Relaxed structures from a DFT study of these cases:
- Si on As's site with added H near the interface of Al2O3 on As-terminated In0.5Ga0.5As(001)
- Si on As's site near the interface of Al2O3 on As-terminated In0.5Ga0.5As(001)

They can include metastable forms and reference structures, such as a clean host or a free molecule. Learned potentials proposed many of the starting structures, and made any amorphous part.

A periodic cell (Al58As55Ga24H5In24O81Si), relaxed in r2SCAN:
248
Lattice="11.849 0 0 0 11.7451 0 -0.5169 -0.4714 31.2563" pbc="T T T"
As 0.926 0.74 0.216
As 7.943 2.074 0.243
As 4.132 4.707 0.201
As 8.113 7.742 0.251
As 10.645 4.834 0.396
H 5.241 5.729 0.398
As 0.668 6.502 0.495
As 3.466 9.356 0.634
As 9.596 9.702 0.641
In 11.799 2.756 1.561
In 5.787 8.72 1.558
Ga 2.644 11.472 1.6
Ga 8.519 0.006 1.748
In 5.714 2.94 1.684
Ga 2.619 5.712 1.902
Ga 8.999 5.94 1.851
In 11.687 8.611 1.885
As 4.098 1.305 3.008
As 10.08 1.389 3.107
As 7.381 4.422 3.102
As 4.18 7.189 3.179
As 7.248 10.174 3.208
As 1.412 4.114 3.296
As 1.39 10.136 3.298
As 10.129 7.284 3.509
Ga 8.683 2.838 4.567
In 5.649 11.667 4.638
Ga 2.843 2.723 4.675
In 5.711 5.717 4.69
Ga 2.802 8.641 4.668
In 11.583 11.621 4.666
In 11.712 5.644 4.773
Ga 8.647 8.751 4.765
As 1.416 1.294 6.123
As 7.313 1.375 6.066
As 4.119 10.153 6.136
As 4.164 4.203 6.16
As 10.013 4.23 6.153
As 1.448 7.188 6.157
As 7.28 7.227 6.159
As 10.032 10.184 6.197
Ga 8.66 -0.073 7.582
In 5.76 2.774 7.649
In 11.664 2.776 7.589
Ga 2.785 5.703 7.59
Ga 8.664 5.751 7.6
In 5.707 8.7 7.639
In 11.66 8.657 7.609
Ga 2.754 11.586 7.62
As 1.396 4.271 9.05
As 4.134 1.303 9.094
As 10.048 1.334 9.058
As 7.322 4.293 9.1
As 4.116 7.177 9.059
As 10.036 7.205 9.077
As 1.398 10.128 9.094
As 7.321 10.201 9.056
In 11.638 -0.132 10.537
Ga 2.762 2.81 10.51
Ga 8.716 2.817 10.522
In 11.616 5.698 10.537
Ga 2.754 8.617 10.534
Ga 8.68 8.736 10.515
In 5.743 -0.139 10.596
In 5.684 5.737 10.572
As 1.365 1.388 11.974
As 7.352 1.397 12.01
As 4.108 4.225 12.038
As 10.055 4.224 12.044
As 1.352 7.166 11.997
As 7.287 7.278 11.95
As 4.158 10.053 11.982
As 10.07 10.159 12.033
Ga 2.761 -0.159 13.288
Ga 8.592 5.746 13.35
Ga 8.73 -0.04 13.462
Ga 2.679 5.674 13.464
In -0.205 8.642 13.506
In -0.167 2.816 13.587
In 5.787 2.839 13.557
In 5.727 8.636 13.583
As 4.105 1.249 14.758
As 9.934 7.136 14.847
As 1.423 10.229 14.805
Si 7.13 4.592 14.867
As 3.998 7.109 14.944
As 7.404 10.259 14.887
As 10.193 1.278 15.136
As 1.404 4.241 15.131
H 8.246 3.843 15.684
In 5.58 -0.22 16.313
Ga 8.767 8.766 16.321
Ga 2.847 8.854 16.266
Ga 2.792 2.512 16.423
In 11.532 5.79 16.416
In 5.547 5.728 16.57
In -0.05 11.461 16.631
Ga 8.99 2.687 16.763
As 0.743 7.958 17.497
As 6.556 7.99 17.522
H 8.305 0.205 17.805
As 2.136 0.575 17.804
As 7.272 1.324 17.805
As 4.557 3.521 17.769
As 10.632 9.442 17.937
As 4.653 9.623 17.869
As 10.038 4.526 18.259
H 1.061 7.631 18.943
Al 3.011 3.965 19.444
O 9.616 -0.232 19.749
O 1.413 4.678 19.762
O 6.88 5.899 19.821
Al -0.144 3.753 19.885
Al 6.92 7.856 19.905
O 0.006 1.968 19.973
Al 8.627 5.707 19.982
Al 1.582 1.062 20.092
Al 7.476 1.749 20.231
O 6.949 9.628 20.193
O 4.543 0.376 20.322
O 8.782 7.482 20.396
Al 10.416 1.055 20.513
O 9.149 2.345 20.524
Al 8.345 10.675 20.524
O 3.826 5.172 20.569
Al 5.64 10.839 20.637
Al 4.508 1.995 20.744
O 2.74 2.51 20.67
O 6.114 2.818 20.71
Al 5.48 5.756 20.878
O 7.144 0.171 20.984
Al 2.139 5.853 21.049
O 5.462 7.524 21.087
O 1.144 -0.11 21.293
O 2.641 7.531 21.41
O 11.154 3.877 21.601
O 8.746 4.962 21.608
O 0.391 6.401 21.602
Al 9.859 8.246 21.655
O -0.296 8.902 21.848
O 9.142 9.871 21.882
Al 9.346 3.33 22.025
Al 4.151 8.328 22.012
O 4.74 10.046 22.016
O 10.506 0.749 22.289
O 6.247 5.143 22.408
Al 1.089 7.862 22.394
Al 0.66 10.41 22.38
O 4.425 2.67 22.494
Al 6.185 3.342 22.465
O 1.993 4.772 22.506
O 7.801 2.553 22.64
Al 0.194 5.002 22.638
Al 2.717 3.2 22.73
Al 7.93 5.909 22.924
O 9.298 7.168 22.986
O 1.942 9.404 23.041
Al 9.742 10.847 23.229
Al 11.418 1.851 23.349
O 1.245 2.428 23.308
Al 4.801 10.984 23.581
O 10.105 3.006 23.685
O 4.113 7.723 23.716
O 5.898 0.75 23.751
O 11.419 10.735 23.827
O 8.479 0.026 24.013
Al 7.48 1.485 24.017
O 3.539 0.52 24.114
O 1.244 7.297 24.091
O 7.102 7.073 24.224
O 6.127 3.155 24.312
O -0.4 5.177 24.321
Al 4.642 1.947 24.432
O 8.319 4.861 24.386
O 6.143 10.01 24.369
O 9.067 9.444 24.53
O 3.232 3.301 24.612
Al 8.822 7.722 24.622
Al 2.593 8.569 24.566
Al 5.406 7.189 24.782
O 3.776 9.973 24.85
Al 9.964 4.304 24.91
O -0.024 1.405 25.025
Al 7.722 10.452 24.962
Al 6.689 4.626 25.113
Al 1.537 2.396 25.209
O 5.129 5.483 25.264
Al 0.833 6.075 25.325
Al -0.122 -0.284 25.408
Al 3.029 -0.293 25.671
O 7.906 1.665 25.81
Al 3.615 4.616 25.804
O 2.495 5.904 25.939
O 1.367 10.74 25.936
O 9.584 6.962 25.954
Al 5.328 9.85 25.991
O 0.991 3.698 26.232
O 2.466 1.306 26.282
O 4.949 1.972 26.259
O 5.338 8.091 26.314
O 2.249 8.437 26.324
O 10.321 0.033 26.484
O 9.867 3.457 26.454
Al 9.536 1.665 26.605
O 7.117 10.256 26.597
Al 6.563 2.324 26.769
O 6.828 4.088 26.757
O 0.311 6.703 26.905
O 4.425 11.115 26.877
Al 10.6 7.542 27.24
O 11.156 9.243 27.262
Al 1.15 9.552 27.343
O 3.522 3.855 27.448
Al 3.509 2.035 27.536
Al 2.159 6.978 27.478
Al 1.114 3.659 27.973
Al 5.218 7.617 28.048
Al 10.632 10.814 27.992
Al 9.702 3.704 28.311
O 3.848 6.524 28.25
Al 7.698 10.014 28.262
O 9.388 1.927 28.376
O 6.907 2.016 28.433
Al 6.766 4.843 28.351
O 6.601 6.578 28.419
O 8.416 8.46 28.365
O 0.473 11.125 28.37
O 1.859 2.132 28.612
Al 4.758 11.216 28.645
O 11.365 4.102 28.681
O 1.694 5.294 28.697
O 1.781 8.44 28.662
O 9.056 11.109 28.724
O 8.473 4.909 28.762
O 10.352 6.753 28.832
O 4.711 9.156 28.779
O 4.461 1.336 28.9
Al 3.629 4.888 28.976
O 6.553 11.166 29.015
Al 8.451 6.856 29.095
Al 8.008 0.801 29.214
O 5.432 4.095 29.217
O 2.98 11.035 29.178
Al 1.557 0.458 29.345
Al -0.075 5.73 29.349
Al 3.066 9.273 29.584
Al 5.675 2.352 29.706
H 9.512 9.438 30.472

A periodic cell (Al58As55Ga24H5In24O81Si), relaxed in r2SCAN:
248
Lattice="11.849 0 0 0 11.7451 0 -0.5169 -0.4714 31.2563" pbc="T T T"
As 0.931 0.736 0.221
As 7.944 2.072 0.242
As 4.136 4.704 0.202
As 8.118 7.739 0.256
As 10.65 4.832 0.398
H 5.243 5.729 0.401
As 0.672 6.499 0.49
As 3.473 9.353 0.635
As 9.602 9.699 0.638
In 11.804 2.753 1.561
In 5.795 8.714 1.555
Ga 2.65 11.467 1.601
Ga 8.522 0.003 1.743
In 5.719 2.937 1.681
Ga 2.623 5.71 1.899
Ga 9.007 5.937 1.854
In 11.693 8.606 1.88
As 4.106 1.299 3.01
As 10.085 1.383 3.106
As 7.389 4.416 3.103
As 4.186 7.185 3.179
As 7.255 10.169 3.208
As 1.419 4.11 3.295
As 1.396 10.129 3.298
As 10.138 7.281 3.511
Ga 8.689 2.832 4.566
In 5.656 11.658 4.638
Ga 2.848 2.717 4.673
In 5.719 5.712 4.687
Ga 2.81 8.636 4.668
In 11.589 11.616 4.662
In 11.722 5.639 4.773
Ga 8.654 8.748 4.764
As 1.423 1.286 6.125
As 7.322 1.366 6.066
As 4.126 10.145 6.14
As 4.175 4.194 6.156
As 10.023 4.223 6.153
As 1.46 7.18 6.16
As 7.287 7.223 6.158
As 10.042 10.178 6.197
Ga 8.671 -0.078 7.579
In 5.76 2.757 7.646
In 11.672 2.767 7.591
Ga 2.805 5.696 7.586
Ga 8.676 5.749 7.592
In 5.713 8.691 7.642
In 11.674 8.655 7.607
Ga 2.761 11.578 7.624
As 1.427 4.251 9.042
As 4.141 1.289 9.103
As 10.058 1.323 9.063
As 7.327 4.286 9.085
As 4.13 7.164 9.068
As 10.048 7.2 9.072
As 1.409 10.118 9.101
As 7.324 10.204 9.053
In 11.651 -0.14 10.547
Ga 2.78 2.795 10.53
Ga 8.696 2.8 10.502
In 11.663 5.699 10.503
Ga 2.766 8.605 10.542
Ga 8.697 8.751 10.496
In 5.752 -0.144 10.613
In 5.689 5.702 10.573
As 7.28 7.292 11.927
As 1.379 1.375 11.988
As 7.351 1.403 12.024
As 10.123 4.169 11.996
As 1.365 7.154 12.007
As 4.174 10.03 11.994
As 10.071 10.155 12.034
As 4.122 4.212 12.066
Ga 8.897 5.935 13.117
Ga 2.771 -0.182 13.301
Ga 8.754 -0.027 13.473
Ga 2.678 5.656 13.489
In -0.182 8.656 13.504
In -0.154 2.766 13.636
In 5.773 2.815 13.602
In 5.733 8.627 13.626
H 7.818 5.12 14.245
As 4.101 1.211 14.787
As 1.413 10.239 14.821
As 9.982 7.15 14.886
As 7.394 10.275 14.885
As 3.998 7.087 14.963
As 10.126 1.306 15.154
As 1.4 4.23 15.159
Si 7.136 4.211 15.288
Ga 2.836 8.848 16.272
Ga 8.734 8.779 16.318
In 5.603 -0.206 16.38
Ga 2.772 2.47 16.443
Ga 8.714 2.88 16.503
In 11.52 5.744 16.496
In 5.522 5.709 16.624
In -0.108 11.48 16.629
As 0.735 7.95 17.493
As 6.54 7.983 17.527
H 8.401 0.207 17.77
As 2.098 0.538 17.813
As 7.342 1.29 17.792
As 4.529 3.477 17.807
As 10.609 9.43 17.921
As 4.629 9.61 17.872
As 9.982 4.489 18.264
H 1.056 7.667 18.948
Al 2.984 3.962 19.461
O 9.621 -0.247 19.762
O 1.392 4.682 19.766
O 6.873 5.909 19.828
Al -0.175 3.758 19.88
Al 6.912 7.86 19.914
O -0.003 1.971 19.98
Al 8.628 5.716 19.976
Al 1.568 1.063 20.102
Al 7.476 1.743 20.208
O 6.937 9.634 20.192
O 4.539 0.383 20.311
O 8.769 7.493 20.405
Al 10.409 1.054 20.515
O 9.142 2.338 20.533
Al 8.337 10.675 20.531
O 3.813 5.176 20.569
Al 5.636 10.85 20.643
Al 4.508 2.009 20.714
O 2.722 2.508 20.684
O 6.123 2.818 20.702
Al 5.47 5.76 20.881
O 7.141 0.176 20.989
Al 2.125 5.857 21.054
O 5.45 7.529 21.091
O 1.138 -0.11 21.302
O 2.629 7.535 21.414
O 11.143 3.874 21.607
O 8.739 4.966 21.605
O 0.382 6.402 21.612
Al 9.848 8.249 21.663
O -0.305 8.904 21.852
O 9.128 9.871 21.893
Al 9.337 3.333 22.026
Al 4.14 8.335 22.014
O 4.731 10.054 22.017
O 10.501 0.743 22.295
O 6.239 5.143 22.409
Al 1.079 7.863 22.402
Al 0.652 10.411 22.386
O 4.424 2.673 22.48
Al 6.181 3.34 22.459
O 1.986 4.769 22.506
Al 0.187 4.999 22.64
O 7.797 2.56 22.652
Al 2.711 3.192 22.713
Al 7.925 5.909 22.922
O 9.294 7.167 22.992
O 1.935 9.405 23.045
Al 9.739 10.855 23.229
Al 11.412 1.853 23.348
O 1.24 2.426 23.308
Al 4.795 10.988 23.583
O 10.098 3.006 23.687
O 4.105 7.728 23.718
O 5.893 0.752 23.754
O 11.413 10.732 23.834
O 8.473 0.026 24.018
Al 7.476 1.485 24.017
O 3.533 0.524 24.114
O 1.237 7.299 24.099
O 7.096 7.073 24.226
O 6.115 3.159 24.312
O 11.444 5.176 24.325
Al 4.637 1.951 24.429
O 8.313 4.864 24.386
O 6.136 10.01 24.369
O 9.062 9.441 24.539
O 3.228 3.3 24.607
Al 8.816 7.72 24.627
Al 2.587 8.571 24.569
Al 5.4 7.192 24.781
Al 9.957 4.304 24.908
O 3.77 9.976 24.852
O -0.029 1.409 25.027
Al 7.717 10.449 24.963
Al 6.681 4.63 25.108
Al 1.535 2.399 25.204
O 5.121 5.486 25.264
Al 0.828 6.072 25.328
Al -0.126 -0.281 25.409
Al 3.023 -0.29 25.671
O 7.903 1.669 25.811
Al 3.61 4.615 25.8
O 2.491 5.906 25.941
O 1.362 10.743 25.941
O 9.579 6.961 25.96
Al 5.321 9.853 25.992
O 0.991 3.7 26.232
O 2.46 1.309 26.282
O 4.944 1.972 26.259
O 5.333 8.094 26.315
O 2.246 8.439 26.328
O 10.319 0.035 26.488
O 9.864 3.46 26.454
Al 9.534 1.667 26.602
O 7.11 10.259 26.599
Al 6.559 2.329 26.765
O 6.823 4.093 26.754
O 0.309 6.701 26.912
O 4.419 11.117 26.88
Al 10.598 7.543 27.241
O 11.154 9.243 27.266
Al 1.147 9.554 27.346
O 3.52 3.856 27.446
Al 3.508 2.036 27.533
Al 2.159 6.98 27.478
Al 1.112 3.659 27.972
Al 5.217 7.619 28.048
Al 10.629 10.815 27.994
Al 9.7 3.706 28.307
Al 6.764 4.845 28.348
O 3.846 6.527 28.253
Al 7.693 10.017 28.262
O 9.386 1.93 28.375
O 6.904 2.021 28.43
O 6.6 6.58 28.422
O 8.41 8.464 28.372
O 0.469 11.125 28.377
O 1.856 2.132 28.614
Al 4.755 11.219 28.645
O 11.362 4.105 28.679
O 1.695 5.292 28.698
O 1.779 8.441 28.666
O 9.053 11.112 28.725
O 8.471 4.91 28.763
O 10.349 6.756 28.835
O 4.711 9.158 28.781
O 4.457 1.338 28.901
Al 3.627 4.889 28.972
O 6.55 11.172 29.017
Al 8.448 6.857 29.093
Al 8.006 0.805 29.209
O 5.43 4.097 29.217
O 2.979 11.036 29.183
Al 1.556 0.459 29.346
Al -0.073 5.734 29.339
Al 3.067 9.273 29.585
Al 5.673 2.354 29.702
H 9.512 9.429 30.466

A periodic cell (Al58As55Ga24H5In24O81Si), relaxed in r2SCAN:
248
Lattice="11.849 0 0 0 11.7451 0 -0.5169 -0.4714 31.2563" pbc="T T T"
As 0.931 0.715 0.226
As 4.134 4.682 0.204
As 7.953 2.058 0.256
As 8.12 7.721 0.261
As 10.646 4.8 0.399
H 5.242 5.703 0.41
As 0.667 6.47 0.501
As 3.473 9.33 0.639
As 9.607 9.678 0.646
In 11.803 2.728 1.571
In 5.794 8.694 1.564
Ga 2.649 11.442 1.608
In 5.719 2.91 1.691
Ga 8.527 -0.021 1.754
Ga 2.621 5.682 1.907
Ga 9.004 5.908 1.855
In 11.693 8.579 1.89
As 4.106 1.272 3.014
As 10.087 1.357 3.115
As 7.387 4.389 3.11
As 4.185 7.158 3.182
As 7.259 10.143 3.214
As 1.419 4.084 3.303
As 1.396 10.103 3.304
As 10.137 7.25 3.512
Ga 8.689 2.802 4.576
In 5.658 11.633 4.644
Ga 2.851 2.689 4.678
In 5.714 5.684 4.693
Ga 2.81 8.608 4.673
In 11.589 11.586 4.671
In 11.719 5.611 4.782
Ga 8.657 8.714 4.769
As 1.426 1.257 6.125
As 7.326 1.333 6.076
As 4.128 10.117 6.14
As 4.175 4.163 6.163
As 10.022 4.192 6.159
As 1.459 7.152 6.163
As 7.292 7.187 6.158
As 10.044 10.144 6.201
In 11.678 2.738 7.594
Ga 2.797 5.663 7.592
Ga 8.667 5.705 7.604
In 11.672 8.62 7.616
In 5.725 8.665 7.634
Ga 2.764 11.55 7.623
Ga 8.673 11.625 7.592
In 5.769 2.734 7.652
As 4.151 7.127 9.049
As 4.144 1.263 9.098
As 10.065 1.289 9.061
As 1.412 4.23 9.054
As 7.334 4.241 9.109
As 10.037 7.165 9.07
As 1.414 10.088 9.099
As 7.33 10.157 9.068
Ga 2.78 2.771 10.52
Ga 8.729 2.757 10.531
In 11.607 5.65 10.521
Ga 2.798 8.576 10.51
Ga 8.68 8.675 10.524
In 11.658 11.578 10.548
In 5.692 5.679 10.585
In 5.76 11.577 10.603
As 1.398 7.102 11.935
As 1.391 1.353 11.983
As 7.347 1.364 12.036
As 10.068 4.17 12.037
As 7.311 7.193 11.975
As 4.188 10.007 11.983
As 10.062 10.119 12.02
As 4.131 4.166 12.065
Ga 2.816 -0.178 13.284
Ga 8.579 5.628 13.391
In -0.118 8.622 13.393
Ga 8.755 -0.065 13.473
Ga 2.667 5.609 13.454
In -0.179 2.75 13.593
In 5.849 2.858 13.633
In 5.732 8.55 13.573
As 10.107 7.013 14.726
As 4.184 1.185 14.778
As 1.393 10.254 14.753
As 3.952 7.073 14.924
As 7.416 10.172 14.912
As 10.096 1.31 15.136
As 1.406 4.173 15.146
Si 7.33 4.433 15.064
Ga 9.241 8.883 15.952
Ga 2.758 8.843 16.195
Ga 2.812 2.429 16.409
Ga 8.624 2.922 16.405
In 5.628 11.483 16.422
In 5.484 5.581 16.47
In 11.538 5.702 16.5
In -0.075 -0.206 16.567
H 7.097 8.452 16.84
As 0.737 7.932 17.463
As 6.006 7.88 17.738
H 8.452 0.276 17.762
As 2.107 0.524 17.807
As 7.345 1.311 17.783
As 4.537 3.451 17.794
As 10.664 9.448 17.845
As 4.338 9.708 17.907
As 9.969 4.492 18.273
H 1.092 7.722 18.921
Al 2.995 3.978 19.445
O 9.653 -0.252 19.762
O 1.403 4.694 19.765
Al -0.173 3.775 19.878
O 6.89 5.933 19.861
O 0.007 1.984 19.973
Al 8.647 5.731 19.986
Al 6.91 7.875 19.984
Al 1.574 1.074 20.093
Al 7.482 1.763 20.201
O 6.938 9.66 20.176
O 4.563 0.396 20.318
O 8.769 7.525 20.405
Al 10.421 1.063 20.514
O 9.149 2.342 20.539
Al 8.354 10.691 20.524
O 3.826 5.188 20.56
Al 4.514 2.024 20.716
O 2.736 2.516 20.657
O 6.13 2.83 20.707
Al 5.66 10.88 20.686
Al 5.479 5.766 20.903
O 7.168 0.194 20.996
Al 2.134 5.862 21.054
O 5.461 7.536 21.145
O 1.146 -0.099 21.298
O 2.637 7.54 21.418
O 11.155 3.876 21.612
O 8.752 4.978 21.618
O 0.389 6.407 21.618
Al 9.851 8.263 21.68
O -0.299 8.913 21.848
O 9.127 9.883 21.896
Al 9.346 3.34 22.032
Al 4.134 8.35 22.037
O 4.745 10.067 22.035
O 10.511 0.752 22.296
O 6.246 5.143 22.424
Al 1.084 7.87 22.402
Al 0.662 10.421 22.384
O 4.426 2.682 22.48
Al 6.187 3.341 22.468
O 1.999 4.78 22.51
Al 0.196 5.001 22.646
O 7.806 2.571 22.662
Al 2.722 3.207 22.736
Al 7.93 5.91 22.938
O 9.293 7.177 22.998
O 1.948 9.413 23.04
Al 9.745 10.87 23.229
O 1.249 2.438 23.313
Al 11.421 1.862 23.35
Al 4.801 10.997 23.602
O 10.108 3.013 23.695
O 4.103 7.733 23.734
O 5.898 0.761 23.753
O 11.418 10.733 23.832
O 8.48 0.036 24.025
Al 7.481 1.494 24.027
O 3.54 0.53 24.129
O 1.235 7.318 24.103
O 7.098 7.079 24.234
O 6.119 3.16 24.32
O -0.397 5.182 24.331
Al 4.644 1.955 24.444
O 8.318 4.867 24.401
O 6.144 10.024 24.384
O 9.067 9.449 24.542
O 3.237 3.303 24.617
Al 8.817 7.728 24.637
Al 2.588 8.581 24.579
Al 5.401 7.192 24.792
Al 9.965 4.307 24.92
O 3.776 9.981 24.861
O -0.017 1.403 25.023
Al 7.727 10.459 24.975
Al 6.685 4.629 25.121
Al 1.54 2.395 25.215
O 5.125 5.487 25.274
Al 0.827 6.092 25.332
Al -0.121 -0.283 25.412
Al 3.029 -0.288 25.685
O 7.904 1.669 25.822
Al 3.61 4.619 25.813
O 2.488 5.907 25.943
O 1.367 10.739 25.941
O 9.584 6.967 25.965
Al 5.331 9.854 26.005
O 0.994 3.691 26.243
O 2.466 1.308 26.295
O 4.95 1.972 26.27
O 5.339 8.096 26.324
O 2.252 8.44 26.336
O 10.326 0.04 26.493
O 9.868 3.459 26.464
Al 9.535 1.669 26.614
O 7.122 10.257 26.61
Al 6.563 2.326 26.784
O 6.825 4.09 26.766
O 0.309 6.71 26.917
O 4.426 11.117 26.89
Al 10.596 7.549 27.255
O 11.157 9.248 27.273
Al 1.151 9.554 27.354
Al 3.512 2.037 27.548
O 3.523 3.856 27.455
Al 2.159 6.979 27.488
Al 1.117 3.656 27.982
Al 10.637 10.821 28.002
Al 5.22 7.617 28.057
Al 9.704 3.704 28.324
O 3.849 6.524 28.256
Al 7.704 10.012 28.273
O 9.39 1.927 28.385
O 6.909 2.019 28.448
Al 6.768 4.845 28.359
O 6.603 6.581 28.427
O 8.423 8.458 28.374
O 0.48 11.128 28.377
O 1.863 2.132 28.628
O 11.368 4.102 28.688
O 1.697 5.295 28.702
O 1.782 8.441 28.673
O 9.061 11.109 28.733
Al 4.762 11.216 28.658
O 8.475 4.911 28.769
O 10.355 6.753 28.844
O 4.715 9.157 28.788
O 4.465 1.336 28.911
Al 3.631 4.888 28.984
O 6.557 11.165 29.025
Al 8.454 6.854 29.105
Al 8.01 0.8 29.224
O 5.435 4.097 29.226
O 2.986 11.034 29.194
Al 1.563 0.457 29.359
Al -0.069 5.731 29.351
Al 3.071 9.27 29.595
Al 5.676 2.354 29.721
H 9.521 9.41 30.475

A periodic cell (Al58As55Ga24H5In24O81Si, charge -2), relaxed in r2SCAN:
248
Lattice="11.849 0 0 0 11.7451 0 -0.5169 -0.4714 31.2563" pbc="T T T"
As 0.951 0.734 0.222
As 7.945 2.079 0.216
As 4.136 4.687 0.178
As 8.125 7.721 0.251
As 10.645 4.793 0.382
H 5.243 5.708 0.387
As 0.663 6.469 0.477
As 3.485 9.339 0.619
As 9.612 9.681 0.636
In 11.806 2.732 1.58
In 5.797 8.694 1.571
Ga 2.659 11.444 1.609
Ga 8.531 -0.015 1.743
In 5.728 2.914 1.681
Ga 9.011 5.902 1.85
Ga 2.625 5.682 1.892
In 11.699 8.574 1.888
As 4.122 1.27 3.015
As 10.091 1.351 3.117
As 7.394 4.387 3.114
As 4.191 7.152 3.182
As 7.272 10.143 3.216
As 1.431 4.087 3.304
As 1.404 10.1 3.304
As 10.149 7.239 3.51
Ga 8.696 2.793 4.595
Ga 2.861 2.684 4.691
In 5.722 5.681 4.711
Ga 2.818 8.603 4.688
In 5.671 11.629 4.661
In 11.596 11.576 4.69
In 11.731 5.607 4.804
Ga 8.672 8.7 4.785
As 1.439 1.248 6.138
As 7.339 1.322 6.096
As 4.192 4.148 6.179
As 10.038 4.177 6.173
As 1.475 7.144 6.183
As 7.311 7.173 6.175
As 4.144 10.104 6.153
As 10.059 10.123 6.221
In 11.69 2.723 7.632
Ga 2.817 5.65 7.627
Ga 8.682 5.679 7.647
Ga 8.685 11.601 7.629
In 5.784 2.72 7.695
In 11.688 8.601 7.666
In 5.751 8.658 7.665
Ga 2.777 11.535 7.654
As 4.164 1.236 9.129
As 10.081 1.262 9.087
As 1.427 4.217 9.082
As 4.193 7.104 9.068
As 10.053 7.138 9.108
As 1.438 10.072 9.134
As 7.347 10.142 9.11
As 7.359 4.209 9.155
Ga 2.85 8.557 10.548
Ga 8.743 2.701 10.605
Ga 2.798 2.751 10.561
In 11.623 5.624 10.589
In 5.731 5.669 10.646
Ga 8.696 8.646 10.59
In 11.66 11.548 10.603
In 5.776 11.559 10.678
As 1.449 7.088 11.944
As 1.414 1.319 12.013
As 7.339 7.171 12.046
As 7.376 1.306 12.127
As 4.159 4.142 12.093
As 10.083 4.126 12.088
As 4.229 9.964 12.05
As 10.067 10.095 12.071
Ga 2.846 -0.202 13.34
In -0.051 8.629 13.409
Ga 2.705 5.6 13.497
Ga 8.646 5.624 13.493
Ga 8.695 11.537 13.637
In -0.166 2.688 13.652
In 5.88 2.853 13.697
In 5.783 8.525 13.714
As 10.234 7.026 14.69
As 4.23 1.149 14.818
As 1.419 10.245 14.813
As 3.977 7.029 14.996
Si 7.312 4.457 15.137
As 10.097 1.252 15.182
As 1.457 4.124 15.153
As 7.49 9.982 15.152
Ga 2.766 8.802 16.263
Ga 2.839 2.398 16.434
Ga 8.628 2.905 16.412
Ga 9.091 8.376 16.382
In 11.566 5.658 16.463
In 5.582 11.349 16.493
In -0.113 11.447 16.65
In 5.592 5.71 16.677
H 8.455 7.182 17.212
As 0.788 7.848 17.504
As 6.146 8.101 17.583
H 8.422 0.255 17.753
As 2.065 0.553 17.816
As 7.315 1.287 17.752
As 4.548 3.422 17.862
As 10.756 9.368 17.968
As 4.28 9.633 18.042
As 9.968 4.48 18.246
H 1.25 7.594 18.927
Al 2.951 4.011 19.419
O 9.601 -0.241 19.749
O 1.364 4.718 19.752
O 6.864 5.943 19.811
Al -0.201 3.775 19.852
Al 8.623 5.772 19.912
Al 6.836 7.903 19.856
O -0.019 1.987 19.987
Al 1.56 1.091 20.095
Al 7.469 1.766 20.145
O 6.886 9.676 20.187
O 4.51 0.456 20.326
O 8.737 7.545 20.369
Al 10.388 1.065 20.489
O 9.129 2.348 20.524
O 3.79 5.218 20.541
Al 8.294 10.703 20.507
Al 4.514 2.116 20.567
Al 5.586 10.899 20.611
O 2.682 2.561 20.691
O 6.157 2.871 20.67
Al 5.457 5.793 20.851
O 7.116 0.218 20.966
Al 2.106 5.896 21.029
O 5.44 7.549 21.126
O 1.134 -0.072 21.314
O 2.604 7.57 21.416
O 11.136 3.888 21.595
O 8.739 5.004 21.561
O 0.361 6.433 21.604
Al 9.817 8.289 21.619
O -0.331 8.936 21.846
O 9.094 9.906 21.879
Al 9.32 3.369 21.992
Al 4.121 8.369 21.994
O 4.696 10.095 22.003
O 10.488 0.753 22.276
O 4.428 2.726 22.43
Al 6.174 3.366 22.423
O 6.234 5.172 22.39
Al 1.051 7.891 22.393
Al 0.629 10.438 22.37
O 1.976 4.8 22.483
Al 2.698 3.204 22.602
Al 0.18 5.019 22.614
O 7.793 2.605 22.653
Al 7.916 5.939 22.867
O 9.267 7.206 22.961
O 1.903 9.436 23.045
Al 9.727 10.899 23.192
Al 11.411 1.885 23.3
O 1.238 2.461 23.27
Al 4.777 11.032 23.553
O 5.88 0.787 23.746
O 10.09 3.022 23.662
O 4.081 7.769 23.71
O 11.39 10.752 23.825
O 8.46 0.052 24.006
Al 7.465 1.514 23.993
O 3.518 0.566 24.093
O 1.219 7.326 24.094
O 7.078 7.083 24.225
O 6.1 3.198 24.294
O 8.314 4.9 24.349
O 11.433 5.199 24.303
O 6.114 10.042 24.346
Al 4.622 2.002 24.385
Al 2.569 8.603 24.55
O 9.04 9.46 24.531
O 3.218 3.328 24.581
Al 8.8 7.738 24.602
Al 5.379 7.224 24.759
O 3.751 10.017 24.836
Al 9.945 4.323 24.869
Al 7.699 10.47 24.935
O -0.026 1.443 24.985
Al 6.671 4.684 25.058
Al 1.542 2.44 25.154
O 5.101 5.521 25.246
Al 0.819 6.085 25.31
Al -0.133 -0.24 25.379
Al 3.009 -0.248 25.646
O 7.895 1.704 25.788
Al 3.596 4.64 25.767
O 2.485 5.938 25.929
O 9.567 6.996 25.947
O 1.348 10.781 25.931
Al 5.299 9.888 25.964
O 4.93 2.01 26.234
O 0.989 3.737 26.198
O 2.444 1.347 26.261
O 5.314 8.129 26.295
O 2.235 8.475 26.313
O 9.857 3.492 26.426
O 10.323 0.077 26.471
Al 9.524 1.702 26.571
O 7.093 10.287 26.576
Al 6.547 2.378 26.724
O 6.819 4.141 26.713
O 0.303 6.725 26.897
O 4.402 11.152 26.862
Al 10.595 7.57 27.22
O 11.146 9.272 27.257
Al 1.139 9.589 27.33
O 3.502 3.887 27.425
Al 3.503 2.067 27.502
Al 2.153 7.014 27.455
Al 1.112 3.687 27.94
Al 5.209 7.651 28.025
Al 10.623 10.851 27.972
O 3.838 6.56 28.24
Al 7.681 10.051 28.236
O 9.376 1.963 28.347
Al 9.694 3.737 28.276
Al 6.759 4.879 28.31
O 6.892 2.063 28.395
O 6.592 6.614 28.398
O 8.392 8.498 28.372
O 0.462 11.155 28.369
O 1.844 2.159 28.597
O 11.357 4.134 28.647
Al 4.746 11.254 28.623
O 8.465 4.941 28.735
O 1.69 5.318 28.681
O 1.774 8.474 28.651
O 9.043 11.144 28.697
O 10.344 6.786 28.818
O 4.707 9.19 28.763
O 4.448 1.373 28.878
Al 3.62 4.917 28.95
O 6.54 11.209 28.988
Al 8.44 6.886 29.079
Al 7.994 0.842 29.175
O 5.426 4.135 29.185
O 2.977 11.064 29.178
Al 1.553 0.488 29.336
Al -0.077 5.758 29.317
Al 3.066 9.299 29.573
Al 5.666 2.391 29.677
H 9.525 9.414 30.464
